Simulation summary

## monoclinic Mn1 Ni2 Te3 (P2$_1$/m, no. 11)
r2SCAN+rVV10 results
shear modulus μ: 16.7 GPa
E: 42.6 GPa
Poisson's ratio: 0.27
mass per unit volume: 6.98 g/cm^3
K: 29.9 GPa
universal anisotropy index (5G_V/G$_R$ + K$_V$/K$_R$ − 6): 0.79

## Y6SbAs2Te3 (C2/m)
r2SCAN+rVV10 results
remark: metallic, and in good metals electrons carry most of the heat
B/G: 1.60
longitudinal wave speed c$_L$: 4.66 km/s
transverse sound velocity: 2.72 km/s
mean acoustic wave velocity: 3.02 km/s
Debye temperature T$_D$: 297 K
amorphous limit of the lattice thermal conductivity: 0.62 W m⁻¹ K⁻¹